DFT results

Pb₃S₂Se (P3̄m1, no. 164), neutral Pb antisite on the Se site (Pb_{Se}), 36-atom supercell | WC | theoretical gap between filled and empty levels 0.000 eV
ordered Sn₀.₅Ge₀.₅Te (R3m, no. 160), Ge-site Sb (Sb_{Ge}) (site 1 of 2), 1 out of 8 | LDA | theoretical gap between filled and empty levels 0.000 eV
ordered Si₀.₅Ge₀.₅ (P3m1, no. 156), neutral Ge vacancy (V_{Ge}) (site 1 of 3), +1.5% equibiaxial strain in (0001) ∥ cubic {111}, supercell size: 24 atoms | LDA | theoretical gap between filled and empty levels 0.000 eV
MnBi2Te4 (R-3m), neutral Bi-on-Te antisite (next to 3 Bi), 28-atom cell | PBE+D3(BJ) (remark: doubtful: the moment doesn't fit the electron count, so bands are partly filled on this k-mesh) | theoretical gap between filled and empty levels 0.000 eV
rhombohedral graphite (C) (R-3m), neutral Li interstitial, under -0.75% of biaxial strain in the (0001) plane, 32-atom cell | r²SCAN | theoretical gap between filled and empty levels 0.000 eV
Ni₃Zn₂O₈ (P6₃mc, no. 186), neutral Zn interstitial (Znᵢ), 26-atom supercell | r²SCAN | theoretical gap between filled and empty levels 0.109 eV
Pb2Sn2S3Se (R3m), As substituting for S (next to 6 Sn), 1 in 12 | GGA-PBE | theoretical gap between filled and empty levels 0.000 eV
Sc₂AlN₃ (C2/m, no. 12), neutral N vacancy (V_{N}) (site 2 of 4), 24-atom supercell | GGA-PBEsol | theoretical gap between filled and empty levels 0.000 eV
K6BiSbS8 (Cm) | HSE06@PBE | theoretical gap between filled and empty levels 2.249 eV
Cd₂Zn₅O₇ (R3m, no. 160), O-site N (N_{O}) (site 5 of 7), N doping level: 14.3% | GGA-PBE | theoretical gap between filled and empty levels 0.000 eV
GeSi3 (R3m), As substituting for Ge, under +4.5% of biaxial strain in the (0001) plane ({111} on the underlying cubic axes), 6.25% As | LDA | theoretical gap between filled and empty levels 0.000 eV
Sc4O3S3 (R32), neutral O vacancy, 30-atom cell | PBE0 | theoretical gap between filled and empty levels 1.682 eV